With a mean-field microkinetic model on rev-vdW-DF2 (worse than guessing on published processes), we obtain for thermal ALD of Ru on Ru(10-11) from Ru(acac)2(CO)2, then H2 (doses: 10 Pa for 2 s then 100 Pa for 10 s, with 5 s purges, acac: acetylacetonate) (remark: this model missed its lab check; the precursor already loosens a ligand as it lands; the model has no sink for the precursor's carbon, so any that stays limits growth; self-limited growth, with solid C favoured) a net growth per cycle (GPC) of Ru at 300 °C of 0.23 atoms/nm² and a net growth per cycle (GPC) of Ru at 400 °C of 0.47 atoms/nm².